rev-vdW-DF2 run on subsurface nitrogen occupying an interstitial position in Ru(101̄0), 1.4 N/nm², most stable site at a depth of 2.15–4.3 Å finished: vibrational wavenumber of N in the frozen host (lowest of its three modes) = 423 cm⁻¹, N vibrational frequency (second highest of three modes, frozen lattice) = 535 cm⁻¹, largest of the three nitrogen vibration frequencies in the rigid-lattice approximation = 541 cm⁻¹
rev-vdW-DF2 run on subsurface interstitial N under the Si-terminated hexagonal MoSi2(10-11) surface, 1.4 N atoms/nm², most stable site 2.15 to 4.3 Å deep finished: vibrational wavenumber of N in the frozen host (lowest of its three modes) = 425 cm⁻¹, N vibrational frequency (second highest of three modes, frozen lattice) = 633 cm⁻¹, largest of the three nitrogen vibration frequencies in the rigid-lattice approximation = 774 cm⁻¹
rev-vdW-DF2 run on interstitial N atom beneath the θ-CuAl₂(001) surface with Al termination, least strongly bound atom of the N adlayer (9.6 nm⁻², 7 per cell), lowest-energy site at a depth of 2.15 to 4.3 Å, other adatoms remaining on the surface (remark: the layer reconstructs the surface, and other reconstructions may be lower; a whole plane shifted sideways, so it may depend on the slab's size; metastable, as a structure with another adatom moved lies lower) finished: vibrational wavenumber of N in the frozen host (lowest of its three modes) = 489 cm⁻¹, N vibrational frequency (second highest of three modes, frozen lattice) = 572 cm⁻¹, largest of the three nitrogen vibration frequencies in the rigid-lattice approximation = 586 cm⁻¹
rev-vdW-DF2 run on interstitial N in the subsurface of Al-terminated RuAl(100), 1.4 N/nm², most stable site at a depth of 2.15–4.3 Å finished: vibrational wavenumber of N in the frozen host (lowest of its three modes) = 491 cm⁻¹, N vibrational frequency (second highest of three modes, frozen lattice) = 492 cm⁻¹, largest of the three nitrogen vibration frequencies in the rigid-lattice approximation = 748 cm⁻¹
r2SCAN run on single N atom inserted into amorphous Ru₅₀Ta₅₀, in one cell, at the most stable site, with nearby atoms Ta 2.03, Ta 2.07, Ta 2.15, Ta 2.22, Ta 2.22 Å away (remark: a learned potential made the glass) finished: vibrational frequency ν_min of N (lowest of 3 modes, fixed host) = 395 cm⁻¹, second-highest of the three vibrational frequencies of N in the frozen host = 440 cm⁻¹, highest of the three local vibrational mode (LVM) frequencies of N in the frozen host = 656 cm⁻¹
rev-vdW-DF2 run on saddle point for N migration into the Rh(111) surface, weakest-bound atom of a 5.3 atoms/nm² N adlayer (3 per supercell), between its preferred adsorption site and its preferred subsurface site in the top 2.15 Å, others still adsorbed finished: frozen-host vibration frequency of the nitrogen atom for the softer of its two modes transverse to the path = 552 cm⁻¹, N local vibrational mode (LVM) frequency, higher of two normal to the migration path, host frozen = 805 cm⁻¹
rev-vdW-DF2 run on N penetration TS at Al₃Ta(110) (Al-terminated), nitrogen coverage 1.4 nm⁻², connecting the most favorable sites at most 2.15 Å and 2.15–4.3 Å beneath the surface finished: frozen-host vibration frequency of the nitrogen atom for the softer of its two modes transverse to the path = 387 cm⁻¹, N local vibrational mode (LVM) frequency, higher of two normal to the migration path, host frozen = 792 cm⁻¹